formula, space group, system, method, E_vac − E_CBM [eV], experiment
Ba5Nb4O15 (barium niobium oxide), P-3m1, "(01-11) surface plane, top layer Ba, then O, from the bulk band edges", r²SCAN, 1.68, -
CuGaSeS, I212121, "(101) surface, ending in Se over Ga, from the bulk band edges", r²SCAN, 4.27, -
inverse perovskite K3AuO(100) surface, -, "top layer half a layer of KAu, then K2O, from the bulk band edges", r2SCAN+rVV10, 2.03, -
Ca5Sn2As6 (calcium tin arsenide), Pbam, "(100) surface plane, top layer half a layer of Ca, then As, from the bulk band edges", HSE, 2.55, -
SrTiSi3O9(11-20) surface, P-6c2, "top layer O, then half a layer of Si2O6, Si and 2 O, from the bulk band edges", r²SCAN, 6.01, -
tetragonal SrBi2Ta2O9(001) surface, -, "top layer SrO, then 2 O, from the bulk band edges", HSE, 1.24, "SrBi2Ta2O9 (Cmc21): electron affinity 3.4 eV (film, XPS)"
La(H2PO2)3(001) surface, P-1, "top layer O, then H2P and H, from the bulk band edges", HSE, 1.03, -
NH4BePO4, Pna21, "(100) surface, ending in half a plane of H over half a plane of N2H4O2, half a plane of H and Be, from the bulk band edges", r²SCAN, 0.06, -